Simulation summary

At the DFT (PBE) level, the (11-20) face of MgCdSSe (space group P3m1) (4.2 Å film) shows a surface energy of 0.30 J m⁻². According to MEAM (force field), the (110) face of Co (space group Fm-3m) (12.4 Å film) has a surface energy of 2.09 J m⁻². Experimentally, Co (Fm-3m) has a mean surface energy of 2.282 J/m² (high temperature, near melting point). According to PET-OMat-S (machine-learned potential), the (010) surface of AgCu4Al5 (space group Cm) (6.1 Å film) has a surface energy of 1.12 J m⁻². At the SevenNet-0 (machine-learned potential) level, the (100) face of Zn2Al5 (space group C2/m) (9.4 Å film) shows a surface energy of 0.59 J m⁻². At the DFT (PBEsol) level, the (11-20) face of ZrSiC2 (space group R3m) (8.3 Å film) (remark: doubtful: it includes the strain energy of another functional's geometry) shows a surface energy of 1.59 J m⁻². At the r2SCAN meta-GGA level, the (10-10) face of Mn3Pt (space group P63/mmc) (8.9 Å film) (remark: doubtful) shows a surface energy of 2.71 J m⁻². At the DFT (PBEsol) level, the (001) surface of PbCrO4 (space group P21/c) (3.5 Å film) (remark: doubtful) shows a surface energy of 0.24 J m⁻². According to r2SCAN meta-GGA, the (110) face of CoNiIn2 (space group P4/mmm) (4.4 Å film) (remark: doubtful: it includes the strain energy of another functional's geometry) has a surface energy of 0.95 J m⁻².